DFT results

formula	space group	case	theory	calculated widest gap near the Fermi level [eV]	calculated gap between filled and empty levels [eV]
Na2Ge3P3	P-1	magnesium incorporated on the sodium sublattice (12-fold site), 1-in-8 replacement	PBEsol	0.709	0.000
ordered Sn0.375Si0.625	Pmm2	neutral antisite silicon on the tin sublattice (site 1 of 3), 32 atoms per supercell	HSEsol	0.349	0.349